DFT-r2SCAN gives the (103) surface of Zr3TiZn4 (P4/mmm) a WF of 4.01 eV.
r2SCAN+rVV10 gives the (001) surface of SrRhBi2 (Immm) a WF of 2.67 eV.
DFT-r2SCAN gives a Zr2Mn3Ir(20-25) slab (R-3m) a WF of 3.80 eV.
RPBE predicts that a ScMn6Ge6(0001) slab (P6/mmm) has a WF of 4.72 eV.
DFT-r2SCAN predicts that a SrPtGe3(100) slab (I4mm) has a WF of 3.92 eV.
DFT-r2SCAN predicts that a Fe7Al12(100) slab (P-1) has a WF of 4.17 eV.
DFT-r2SCAN predicts that a Mn2Pd3(401) slab (Cmmm) has a WF of 4.19 eV.
DFT-r2SCAN gives the (001) surface of Li4MgHg (P21/m) a WF of 3.02 eV.
DFT-r2SCAN predicts that a Ti3Zn(0001) slab (P63/mmc) has a WF of 4.36 eV.
DFT-r2SCAN predicts that the (20-1) surface of TiNi6Zn5 (P2/m) (no spin) has a WF of 4.79 eV.
DFT-r2SCAN predicts that a NiPt5(010) slab (Cmmm) has a WF of 5.58 eV.
DFT-r2SCAN predicts that the (210) surface of ScRhAl (Pnma) has a WF of 4.00 eV.
DFT-r2SCAN predicts that the (201) surface of CaMg4Au2 (P42/mnm) has a WF of 3.55 eV.
DFT-PBEsol gives a Sc6TcPd5(132) slab (Cmmm) a WF of 3.86 eV.
DFT-r2SCAN predicts that a HfRhCu2(112) slab (I4/mmm) has a WF of 4.55 eV.
DFT (LDA) predicts that a ThWSi2(011) slab (Pnma) has a WF of 3.47 eV.
DFT-r2SCAN gives the (112) surface of TaIr2Zn (I4/mmm) a WF of 4.78 eV.
DFT-r2SCAN gives a SmNbN2(014) slab (Pnma) a WF of 3.29 eV.
DFT-r2SCAN gives a LiRh2Bi(331) slab (Fm-3m) a WF of 3.90 eV.
DFT-r2SCAN gives the (011) surface of La3Si (Pnma) a WF of 2.69 eV.
DFT-r2SCAN gives the (010) surface of NiP (Pbca) (no spin) a WF of 5.19 eV.
DFT-r2SCAN gives a Re2Al(110) slab (I4/mmm) a WF of 4.74 eV.
DFT (LDA) gives a ScWSi(10-10) slab (P-62m) a WF of 3.83 eV.
DFT-PBEsol gives a Ni5B2(111) slab (C2/c) (spin-paired calculation) a WF of 4.68 eV.